1. monoclinic PtIr₂O₆ (platinum iridium oxide) [P2₁/c, monoclinic]: DFT-r2SCAN ρ 11.66 g cm⁻³, ΔE vs. competing phases 15 meV/atom, atomization energy per atom 4.93 eV per atom, D(E_F) 0.36 per eV per atom
2. monoclinic Cu₄MgO₅ (copper magnesium oxide) [C2/c, monoclinic]: DFT-r2SCAN ρ 5.99 g cm⁻³, ΔE vs. competing phases 86 meV/atom, atomization energy per atom 4.27 eV per atom